Computed values

According to DFT-r2SCAN, Y<sub>4</sub>ZrP<sub>5</sub> [#139] has a resistivity times mean free path along worst axis of 49.1 ×10⁻¹⁶ Ω m².
According to DFT-r2SCAN, Sr<sub>2</sub>Cu<sub>3</sub>Ga [#69] has a resistivity times mean free path along worst axis of 44.6 ×10⁻¹⁶ Ω m².
At the r2SCAN+rVV10 level, Mg<sub>2</sub>RhBi<sub>5</sub> [#63] shows a resistivity times mean free path along worst axis of 39.1 ×10⁻¹⁶ Ω m².
According to r2SCAN+U, NiMn<sub>2</sub>O<sub>6</sub> [#162] has a resistivity times mean free path along worst axis of 56.1 ×10⁻¹⁶ Ω m² and a spin polarisation of current of 100 %.
At the DFT-r2SCAN level, PaCuGe [#187] shows a resistivity times mean free path along worst axis of 107 ×10⁻¹⁶ Ω m².
At the DFT-r2SCAN level, TiGe [#63] shows a resistivity times mean free path along worst axis of 24.4 ×10⁻¹⁶ Ω m².
At the DFT-r2SCAN level, DyPdGa [#62] shows a resistivity times mean free path along worst axis of 24.5 ×10⁻¹⁶ Ω m².
At the DFT-r2SCAN level, Cu2InS3 [Fdd2] shows a resistivity times mean free path along worst axis of 37.4 ×10⁻¹⁶ Ω m².
At the DFT-r2SCAN level, TiNiPdCu [#119] shows a resistivity times mean free path along worst axis of 15.9 ×10⁻¹⁶ Ω m².
According to DFT-r2SCAN, Zr2PtCu [P21/m] has a resistivity times mean free path along worst axis of 22.1 ×10⁻¹⁶ Ω m².
According to DFT-r2SCAN, HfTaCu [#129] has a resistivity times mean free path along worst axis of 22.7 ×10⁻¹⁶ Ω m².
According to DFT-r2SCAN, Sc<sub>6</sub>Mn<sub>2</sub>Ga [#71] has a resistivity times mean free path along worst axis of 48.4 ×10⁻¹⁶ Ω m² and a spin polarisation of current of 23 %.
According to DFT-r2SCAN, ordered Hf<sub>0.25</sub>Ti<sub>0.75</sub>As [#156] has a resistivity times mean free path along worst axis of 37.3 ×10⁻¹⁶ Ω m².
At the DFT-r2SCAN level, MgTiRh [#129] shows a resistivity times mean free path along worst axis of 32.5 ×10⁻¹⁶ Ω m².
According to DFT-r2SCAN, Ni2As [Cmc21] has a resistivity times mean free path along worst axis of 23.8 ×10⁻¹⁶ Ω m².
At the DFT-r2SCAN level, Sr<sub>2</sub>AgGe<sub>3</sub> [#69] shows a resistivity times mean free path along worst axis of 146 ×10⁻¹⁶ Ω m².
At the DFT-r2SCAN level, CoNi<sub>4</sub>Al<sub>5</sub> [#123] shows a resistivity times mean free path along worst axis of 12.2 ×10⁻¹⁶ Ω m² and a spin polarisation of current of 24 %.
According to DFT-r2SCAN, CuPSe2 [Pnma] has a resistivity times mean free path along worst axis of 83.8 ×10⁻¹⁶ Ω m².
At the r2SCAN+rVV10 level, Tl3Cr2UTe6 [C2/m, #12] shows a resistivity times mean free path along worst axis of 120 ×10⁻¹⁶ Ω m² and a spin polarisation of current of 83 %.
According to DFT-r2SCAN, Sc<sub>4</sub>Si<sub>2</sub>N [#139] has a resistivity times mean free path along worst axis of 24.3 ×10⁻¹⁶ Ω m² and a spin polarisation of current of 34 %.
According to DFT-r2SCAN, Y8NSe3S3 [R-3m] has a resistivity times mean free path along worst axis of 79.0 ×10⁻¹⁶ Ω m².
At the DFT-r2SCAN level, Ag<sub>2</sub>InS<sub>3</sub> [#9] shows a resistivity times mean free path along worst axis of 43.3 ×10⁻¹⁶ Ω m².
At the DFT-r2SCAN level, Y2MgIr4Sn3 [P-4m2] shows a resistivity times mean free path along worst axis of 23.1 ×10⁻¹⁶ Ω m².
At the DFT-r2SCAN level, ScMg<sub>5</sub>Pd<sub>6</sub> [#10] shows a resistivity times mean free path along worst axis of 13.7 ×10⁻¹⁶ Ω m².